First-principles data

| Compound | Symmetry | Theory | Remark | Mixing energy relative to PbSiGe2 and PbSiC2 in the Amm2 structure [meV atom⁻¹] |
|---|---|---|---|---|
| Pb4Si4Ge3C5 | Imm2 | WC | doubtful: it includes the strain energy of another functional's geometry | 40.04 |